DFT results

Se-substituted AlSb (F-43m, Sb-site dopant fraction 6.25%, dopant concentration 1.1×10²¹ cm⁻³), periodic array of neutral dopants, at the undoped r2SCAN+rVV10 lattice, no spin-orbit coupling / r2SCAN (remark: the same calculation in HSE06 missed its lab check) / calculated band-gap change ΔEg for jellium electron doping of the pure host to the same carrier concentration: -0.016 eV
InAs (F-43m) with Hg on 6.25% of the In sites (1.1×10²¹ cm⁻³), periodic array of neutral dopants, at the undoped r2SCAN+rVV10 lattice, no spin-orbit coupling / LAK on r2SCAN geometries (remark: the same calculation in HSE06 missed its lab check) / calculated carrier-induced bandgap shift at matched hole density (undoped host, uniform neutralising background): 0.009 eV / increase in the optical gap ΔEg,opt (undoped host, equal hole density in jellium): 0.541 eV / optical effective mass of the undoped host with the same number of holes in a jellium background: 0.521 m₀ / ħω_p (unscreened, undoped host with jellium background, equal hole density): 1.72 eV